Computed values

formula & symmetry & case & theory & remark & result \\
\hline
TlKSe$_{2}$ & I4/mcm & neutral Ne$_{i}$, calculated in a cell of 32 atoms & r²SCAN & - & largest shift of a host atom 0.858 Å \\
Ag$_{4}$SrGe$_{2}$ & P2/m & neutral O$_{i}$, 28-atom supercell, elemental reference states & r2SCAN+D3(BJ) & doubtful: it includes the strain energy of another functional's geometry & defect formation energy -1.79 eV \\
V$_{5}$Ba$_{5}$O$_{14}$ & P-3m1 & Br$_{O}$ (2-fold site), 1-in-14 replacement & r2SCAN+D3(BJ)-ATM & - & net spin moment of the cell 8 μB; largest spin moment on one atom 1.888 μB \\
AgMgBa & I4/mmm & - & HSE & - & density of states within about 0.2 eV of the Fermi level 0.609 states/eV per atom \\
SmNi2Si2 & I4/mmm & (100) surface, 7.9 Å film & GGA-PBEsol & - & net moment 1.15 μB/atom \\
InHgCsCl$_{6}$ & P312 & (11-20) surface, 6.8 Å thick & HISS & - & electron affinity 3.54 eV \\
Ta2W3C5 & Cm & Mo substituting for W (site 2 of 2), 1 in 9 & r²SCAN & - & density of states within about 0.4 eV of the Fermi level 0.482 states/eV per atom \\
InCo$_{8}$Zr$_{3}$ & P3m1 & Fe$_{Co}$ (site 2 of 4), 1-in-24 replacement & MACE-MPA-0 (machine-learned potential) & - & substitution energy 0.00 eV \\
Au$_{2}$Pd$_{3}$Sr & P6/mmm & neutral Pd$_{i}$, 36-atom supercell, elemental reference states & r2SCAN+SOC & doubtful: it includes the strain energy of another functional's geometry & defect formation energy 0.55 eV \\
In3GaNAs3 & P1 & Si substituting for Ga, 1 in 4 & HSE & - & substitution energy 0.41 eV \\
TiZn3 & - & (0001) film, about 8 Å thick, with Pt for the outermost Zn & HISS & - & work function 4.83 eV \\
AlIn$_{5}$As$_{6}$ & P31m & neutral V$_{In}$ (site 1 of 2), calculated in a cell of 36 atoms & GGA-PBEsol & doubtful: the moment doesn't fit the electron count, so bands are partly filled on this k-mesh & net spin moment of the cell 0.501 μB; largest spin moment on one atom 0.052 μB \\